First-principles data

r²SCAN+rVV10 predicts that a carbon substitutional on nitrogen (next to 2 Al, 1 Ga and 1 In) in Al3GaInN5 in Cm (1/15 substitution) (remark: doubtful) has a calculated highest occupied to lowest unoccupied eigenvalue gap of 0.465 eV.
rVV10 predicts that a sheet of CaOBr in C2/m (2 layers) has an ionization potential (IP) of 7.46 eV.
PET-OMat-S (machine-learned potential) predicts that Sb<sub>Si</sub> in Fe<sub>6</sub>CoSi in P4/mmm (1-in-4 replacement) has a substitution energy E<sub>sub</sub> of 1.85 eV.
DFT-HSE06 predicts that Mo substituting for U in LiCaUF8 in I-4 (1 in 4) (remark: doubtful: it includes the strain energy of another functional's geometry) has a substitution energy E<sub>sub</sub> of 7.50 eV.
DFT-PBEsol gives HfZrTi<sub>2</sub>O<sub>8</sub> in I-4 a calculated E<sub>gap</sub> of 3.16 eV.
DFT-HSE06 gives neutral v<sub>Ag</sub> (site 1 of 5) in Ag<sub>12</sub>CuIn<sub>3</sub> in P4/mmm (32-site supercell) a mean density of states in a window of roughly ±0.4 eV centred on E<sub>F</sub> of 0.275 states/eV per atom.
DFT-PBEsol predicts that a neutral Sb interstitial in InAl5As5Sb in Pm (24-atom cell, from the pure elements) has an E<sub>form</sub> of 2.97 eV.
optB88-vdW gives Pt<sub>4</sub>S<sub>4</sub>Se<sub>3</sub>Te in P3m1 a mean density of states in a window of roughly ±0.4 eV centred on E<sub>F</sub> of 0.263 states/eV per atom.